First-principles data

RPBE//rev-vdW-DF2 predicts that CH$_3$* on Ru(10-11) (0.93 nm² of surface per periodic cell) has an average adsorption energy per adsorbate at a coverage of 10.8 nm⁻² (negative if bound) of -1.13 eV.

rev-vdW-DF2 gives CO* on Ni(111) (0.85 nm² of surface per periodic cell) (remark: not checked against measurements; the surface itself rearranges; a forced packing, past saturation) an average adsorption energy per adsorbate at a coverage of 16.5 nm⁻² (negative if bound) of -1.13 eV.

optB88-vdW//rev-vdW-DF2 gives C$_6$H$_6$* on Mo(110) (1.12 nm² of surface per periodic cell) (remark: not checked against measurements) an average adsorption energy per adsorbate at a coverage of 0.9 nm⁻² (negative if bound) of -2.33 eV, an average adsorption energy per adsorbate at a coverage of 1.8 nm⁻² (negative if bound) of -2.30 eV and an average adsorption energy per adsorbate at a coverage of 2.7 nm⁻² (negative if bound) of -1.93 eV.

optB88-vdW//rev-vdW-DF2 gives CH$_3$ overlayer on HfN(100) with both Hf and N exposed (1.03 nm² of surface per periodic cell) (remark: not checked against measurements; the surface itself rearranges; at best metastable in rev-vdW-DF2; a forced packing, past saturation; the program warned about an electronic state) an average adsorption energy per adsorbate at a coverage of 13.6 nm⁻² (negative if bound) of -1.03 eV.

RPBE//rev-vdW-DF2 gives the CO adlayer on the Si/Ti-terminated C54-TiSi$_2$(131) surface (a < b < c) (1.11 nm² of surface per periodic cell) (remark: not checked against measurements) an average adsorption energy per adsorbate at a coverage of 12.7 nm⁻² (negative if bound) of -0.40 eV.

optB88-vdW//rev-vdW-DF2 gives chd (1,3-cyclohexadiene) adsorbed on Ir(111) (1.61 nm² cell, chd: 1,3-cyclohexadiene) (remark: not checked against measurements) an average adsorption energy per adsorbate at a coverage of 0.6 nm⁻² (negative if bound) of -2.44 eV, an average adsorption energy per adsorbate at a coverage of 1.2 nm⁻² (negative if bound) of -2.37 eV, an average adsorption energy per adsorbate at a coverage of 1.9 nm⁻² (negative if bound) of -2.31 eV and an average adsorption energy per adsorbate at a coverage of 2.5 nm⁻² (negative if bound) of -2.27 eV.

rev-vdW-DF2 gives Zn adatom layer on the (0001) face of cobalt (0.85 nm² of surface per periodic cell) (remark: not checked against measurements) an average adsorption energy per adsorbate at a coverage of 1.2 nm⁻² (negative if bound) of -1.40 eV, an average adsorption energy per adsorbate at a coverage of 11.8 nm⁻² (negative if bound) of -1.55 eV, an average adsorption energy per adsorbate at a coverage of 14.1 nm⁻² (negative if bound) of -1.57 eV, an average adsorption energy per adsorbate at a coverage of 16.5 nm⁻² (negative if bound) of -1.55 eV and an average adsorption energy per adsorbate at a coverage of 18.8 nm⁻² (negative if bound) of -1.56 eV.

rev-vdW-DF2 gives an adlayer of PF3 on Ni-terminated δ-Ni2Si(100) (axes b < a < c) (1.05 nm² cell) (remark: not checked against measurements) an average adsorption energy per adsorbate at a coverage of 1.0 nm⁻² (negative if bound) of -1.64 eV, an average adsorption energy per adsorbate at a coverage of 1.9 nm⁻² (negative if bound) of -1.64 eV, an average adsorption energy per adsorbate at a coverage of 2.9 nm⁻² (negative if bound) of -1.63 eV, an average adsorption energy per adsorbate at a coverage of 3.8 nm⁻² (negative if bound) of -1.59 eV, an average adsorption energy per adsorbate at a coverage of 4.8 nm⁻² (negative if bound) of -1.45 eV and an average adsorption energy per adsorbate at a coverage of 5.7 nm⁻² (negative if bound) of -1.30 eV.